First-principles data

| formula | space group | system | method | remark | effective mass of electrons [m₀] |
|---|---|---|---|---|---|
| RbKGeF6 | P312 | - | HSE06 hybrid DFT | - | 0.60 |
| orthorhombic SnSe | Pnma | [010]–[001] shear strain: +1.12% | vdW-DF2 | - | 0.22 |
| Be1 Cl6 Ge1 K1 Na1 | R3 | +2% equibiaxial strain in (0001) | GGA-PBEsol | doubtful | 1.25 |
| CH₄N₂Se | Pmc2₁ | - | HSE06+D3 | - | 1.77 |
| Pt1 S4 Zr1 | P2/m | +2% (100) biaxial strain, out-of-plane dimension fixed | DFT-LDA | - | 0.45 |
| C₁₄H₄Se₁₂ | P-1 | - | rVV10 | - | 2.30 |
| K4Au2PBi | Amm2 | +2% uniaxial strain along [100], other dimensions held | r2SCAN meta-GGA | - | 0.42 |
| C₄H₆N₄O₃S₂ | P-1 | -1% equibiaxial strain in (100) | DFT-LDA | doubtful | 3.35 |
| As2 Cs3 Na6 O12 Sb1 | I222 | [010]–[001] shear strain: +4.5% | GGA-PBEsol | - | 0.49 |
| Ba2CN2H2 | P-3m1 | - | GGA-PBEsol | - | 0.91 |
| YGe3O6H3 | R3m | on the lattice of ScGe3O6H3 | mBJ | - | 0.90 |
| Ge1 O6 Pd2 | C2/m | - | r2SCAN+D3(BJ) | - | 0.97 |
| As2 Ge1 O7 | P6₃/m | - | r2SCAN meta-GGA | - | 0.46 |
| Mg2CdSnO4 | Imm2 | - | r2SCAN meta-GGA | doubtful | 0.86 |
| ordered Sn₀.₆₂₅Ge₀.₃₇₅O | I4mm | fixed Pb₅Ge₃O₈ cell | r2SCAN meta-GGA | - | 0.36 |
| As1 Ga3 Te4 Zn1 | P1 | - | mBJ | - | 0.18 |
| S1 Se2 Te3 Zn6 | Pmm2 | - | r2SCAN meta-GGA | - | 0.14 |
| Cd2 Hg1 Mg3 Se6 | P3m1 | at 2 GPa | r2SCAN meta-GGA | - | 0.14 |
| C₅H₅Cl₃Ti | P2₁/m | at 1 GPa | DFT-LDA | doubtful | 3.56 |
| Cd3 S2 Se4 Zn3 | Pm | +1.6% equibiaxial strain in (001) | GLLB-SC | - | 0.12 |
| Ba4Ga6O12S | I-43m | - | mTASK | - | 0.50 |
| normal spinel Mg2SnO4 | Fd-3m | - | r2SCAN meta-GGA | - | 0.31 |
| PtN2 | Pa-3 | -0.5% biaxial strain in the (111) plane | r2SCAN meta-GGA | - | 0.58 |
| Hg2 S2 Se3 Zn3 | Imm2 | - | TASK | - | 0.15 |